DFT results

crystal  space group  theory  refractive indices for light polarised (along a)  refractive indices for light polarised (along b)  refractive indices for light polarised (along c)
BeSnAsP  #24  r2SCAN  3.304  3.292  3.186